{"compound": "gallium phosphide", "system": "Co_{Ga}, spin magnetic moments of 2 and 3 μB in charge states 0 and -1, respectively", "method": "DD-r2SCAN", "remark": "depends on the cell's size", "mass-weighted atomic displacement between the relaxed 0 and -1 charge states [amu^½ Å]": 0.82, "largest single-atom relaxation between charge states 0 and -1 [angstrom]": 0.03}
{"compound": "aluminum nitride", "system": "Na_{Al}, spin magnetic moments of 1 and 0 μB in charge states -1 and -2, respectively", "method": "HISS", "mass-weighted atomic displacement between the relaxed -1 and -2 charge states [amu^½ Å]": 1.21, "largest single-atom relaxation between charge states -1 and -2 [angstrom]": 0.13}
{"compound": "diamond cubic Si", "space_group": "Fd-3m", "system": "Pt on Si's site next to interstitial O, net spin 1 μB at charge +1 and 0 μB at charge 0", "method": "DD-r2SCAN", "mass-weighted atomic displacement between the relaxed +1 and 0 charge states [amu^½ Å]": 1.63, "largest single-atom relaxation between charge states +1 and 0 [angstrom]": 0.09}
{"compound": "o-hafnium oxide", "space_group": "Pca2_1", "system": "Sc_{Hf}, spin magnetic moments of 1 and 0 μB in charge states 0 and -1, respectively", "method": "HISS", "remark": "the same atoms are lower as another defect", "mass-weighted atomic displacement between the relaxed 0 and -1 charge states [amu^½ Å]": 3.19, "largest single-atom relaxation between charge states 0 and -1 [angstrom]": 0.17}
{"compound": "β-Si3N4", "space_group": "P63/m", "system": "P on Si's site next to interstitial O, net spin 1 μB at charge -2 and 0 μB at charge -3, in a metastable form at charge -3", "method": "r2SCAN", "remark": "one charge is never the lowest (negative U)", "mass-weighted atomic displacement between the relaxed -2 and -3 charge states [amu^½ Å]": 8.49, "largest single-atom relaxation between charge states -2 and -3 [angstrom]": 1.18}
{"compound": "hexagonal lanthanum oxide", "system": "O_{i}, total spin moment of 0 μB in the +2 charge state and 1 μB in the +1 charge state, with a metastable structure in the +1 charge state", "method": "HSE06", "remark": "one charge is never the lowest (negative U)", "mass-weighted atomic displacement between the relaxed +2 and +1 charge states [amu^½ Å]": 5.19, "largest single-atom relaxation between charge states +2 and +1 [angstrom]": 0.53}
{"compound": "gallium arsenide", "system": "v_{Ga}-Zn_{Ga} associate, spin magnetic moments of 0 and 1 μB in charge states -2 and -3, respectively", "method": "DD-r2SCAN", "remark": "the same atoms are lower as another defect; the spin is unsure; the pair isn't bound at some charges", "mass-weighted atomic displacement between the relaxed -2 and -3 charge states [amu^½ Å]": 9.68, "largest single-atom relaxation between charge states -2 and -3 [angstrom]": 0.87}
{"compound": "4H-SiC", "space_group": "P63mc", "system": "O on C's site next to Sc on Si's site, on the hexagonal site of C and the quasi-cubic site of Si, net spin 0 μB at charge +1 and 1 μB at charge 0", "method": "r2SCAN", "mass-weighted atomic displacement between the relaxed +1 and 0 charge states [amu^½ Å]": 2.70, "largest single-atom relaxation between charge states +1 and 0 [angstrom]": 0.49}
{"compound": "O vacancy near the nitrided SiO2/Si(001) interface", "system": "0.9 Å deep on the Si side of interface 1, 2 Si bonds at the site", "method": "HSE06", "remark": "one site in one model; one charge is only metastable; this method missed its lab check; includes rebonding", "ΔQ between the relaxed geometries of charge states 0 and -2 [amu^½ Å]": 9.2}
{"compound": "wurtzite GaN", "space_group": "P63mc", "system": "In on Ga's site next to interstitial H, net spin 1 μB at charge 0 and 0 μB at charge -1, in a metastable form at charge 0", "method": "DD-r2SCAN", "remark": "one charge is never the lowest (negative U); the pair isn't bound at some charges", "mass-weighted atomic displacement between the relaxed 0 and -1 charge states [amu^½ Å]": 2.10, "largest single-atom relaxation between charge states 0 and -1 [angstrom]": 0.25}
{"compound": "vacant oxygen site near the boundary between amorphous SiO2 and the (-201) face of β-phase Ga2O3", "system": "a-SiO2 side, 5.8 Å from interface 2, site with 2 Si nearest neighbors", "method": "HSE06", "remark": "one site in one model; a metastable level; not converged with the cell's size; this method missed its lab check; includes rebonding", "ΔQ between the relaxed geometries of charge states +2 and +1 [amu^½ Å]": 8.6}
{"compound": "alpha-Al2O3", "space_group": "R-3c", "system": "C on Al's site next to a vacancy of O, net spin 2 μB at charge -1 and 1 μB at charge -2", "method": "HISS", "remark": "the same atoms are lower as another defect; it has rearranged away from the named sites", "mass-weighted atomic displacement between the relaxed -1 and -2 charge states [amu^½ Å]": 1.55, "largest single-atom relaxation between charge states -1 and -2 [angstrom]": 0.25}